According to transition-state theory on r2SCAN+rVV10 with PBEsol's prefactor, a single indium adatom at a close-packed step of Ta(110) (remark: this method missed its lab check on barriers; the slab's magnetism may be an artefact) has a k_edge per path for hopping along the step foot (T = 25 °C) of 8.1e+07 s⁻¹, a k_edge per path for hopping along the step foot (T = 100 °C) of 6e+08 s⁻¹, a k_edge per path for hopping along the step foot (T = 250 °C) of 5.9e+09 s⁻¹ and a k_edge per path for hopping along the step foot (T = 400 °C) of 2.1e+10 s⁻¹.
According to transition-state theory on r2SCAN+rVV10, a single adatom of Ag at a step of type A (square microfacet) on Al(111) (remark: this method missed its lab check on barriers) has a k_edge per path for hopping along the step foot (T = 25 °C) of 1.3e+06 s⁻¹, a k_edge per path for hopping along the step foot (T = 100 °C) of 2.5e+07 s⁻¹, a k_edge per path for hopping along the step foot (T = 250 °C) of 7.1e+08 s⁻¹ and a k_edge per path for hopping along the step foot (T = 400 °C) of 4.5e+09 s⁻¹.
According to transition-state theory on RPBE with r2SCAN+rVV10's prefactor, a single Au adatom at an A step (with a square microfacet) of Re(0001) (remark: the same calculation in r2SCAN+rVV10 missed its lab check on barriers) has a k_edge per path for hopping along the step foot (T = 25 °C) of 160000 s⁻¹, a k_edge per path for hopping along the step foot (T = 100 °C) of 4.7e+06 s⁻¹, a k_edge per path for hopping along the step foot (T = 250 °C) of 2.2e+08 s⁻¹ and a k_edge per path for hopping along the step foot (T = 400 °C) of 1.8e+09 s⁻¹.
At the transition-state theory on r2SCAN+rVV10 level, a single adatom of Mg at a step of type A (square microfacet) on Zn(0001) (remark: this method missed its lab check on barriers) shows a k_edge per path for hopping along the step foot (T = 25 °C) of 6e+10 s⁻¹ and a k_edge per path for hopping along the step foot (T = 100 °C) of 1.3e+11 s⁻¹.
According to transition-state theory on PBEsol, a single Sn adatom at an A step (with a square microfacet) of Rh(111) (remark: the same calculation in r2SCAN+rVV10 missed its lab check on barriers) has a k_edge per path for hopping along the step foot (T = 25 °C) of 37000 s⁻¹, a k_edge per path for hopping along the step foot (T = 100 °C) of 1.4e+06 s⁻¹, a k_edge per path for hopping along the step foot (T = 250 °C) of 9.3e+07 s⁻¹ and a k_edge per path for hopping along the step foot (T = 400 °C) of 9.4e+08 s⁻¹.
According to transition-state theory on RPBE with r2SCAN+rVV10's prefactor, a single antimony adatom at a close-packed step of Ag(100) (remark: the same calculation in r2SCAN+rVV10 missed its lab check on barriers) has a k_edge per path for hopping along the step foot (T = 25 °C) of 3.4e+06 s⁻¹, a k_edge per path for hopping along the step foot (T = 100 °C) of 5.1e+07 s⁻¹, a k_edge per path for hopping along the step foot (T = 250 °C) of 1.1e+09 s⁻¹ and a k_edge per path for hopping along the step foot (T = 400 °C) of 6.2e+09 s⁻¹.
According to transition-state theory on RPBE with PBEsol's prefactor, a single adatom of Ti at a step of type A (square microfacet) on Pt(111) (remark: the same calculation in r2SCAN+rVV10 missed its lab check on barriers) has a k_edge per path for hopping along the step foot (T = 25 °C) of 0.21 s⁻¹, a k_edge per path for hopping along the step foot (T = 100 °C) of 110 s⁻¹, a k_edge per path for hopping along the step foot (T = 250 °C) of 130000 s⁻¹ and a k_edge per path for hopping along the step foot (T = 400 °C) of 6.5e+06 s⁻¹.
At the transition-state theory on PBEsol level, an Nb monomer at a step with a close-packed edge row on Nb(110) (remark: the same calculation in r2SCAN+rVV10 missed its lab check on barriers) shows a k_edge per path for hopping along the step foot (T = 25 °C) of 1.1e+06 s⁻¹, a k_edge per path for hopping along the step foot (T = 100 °C) of 2e+07 s⁻¹, a k_edge per path for hopping along the step foot (T = 250 °C) of 5.5e+08 s⁻¹ and a k_edge per path for hopping along the step foot (T = 400 °C) of 3.4e+09 s⁻¹.
According to transition-state theory on RPBE with PBEsol's prefactor, one Mg adatom at the triangular-microfaceted B step of the Ti(0001) surface (remark: the same calculation in r2SCAN+rVV10 missed its lab check on barriers; only a scale, as the barrier is under 3 kT) has a k_edge per path for hopping along the step foot (T = 250 °C) of 3.1e+11 s⁻¹ and a k_edge per path for hopping along the step foot (T = 400 °C) of 5.1e+11 s⁻¹.
At the transition-state theory on RPBE with PBEsol's prefactor level, a single Al adatom at a B step (with a triangular microfacet) of Pd(111) (remark: the same calculation in r2SCAN+rVV10 missed its lab check on barriers; the adatom is metastable, as it's lower once it enters or rearranges the surface; the slab's magnetism may be an artefact) shows a k_edge per path for hopping along the step foot (T = 25 °C) of 8.6e+07 s⁻¹, a k_edge per path for hopping along the step foot (T = 100 °C) of 7.3e+08 s⁻¹, a k_edge per path for hopping along the step foot (T = 250 °C) of 8.3e+09 s⁻¹ and a k_edge per path for hopping along the step foot (T = 400 °C) of 3.2e+10 s⁻¹.